EAM (force field) run on rhombohedral Mg2CuAg3 (R-3m, rhombohedral) (remark: doubtful: the cell and its end members may not have kept one structure) finished: mixing enthalpy with respect to Fd-3m MgCu2 and Fd-3m MgAg2 = 3.780 meV atom⁻¹
EAM (force field) run on MgCuAg (Imma) (remark: doubtful: the cell and its end members may not have kept one structure) finished: mixing enthalpy with respect to Fd-3m MgCu2 and Fd-3m MgAg2 = 9.423 meV atom⁻¹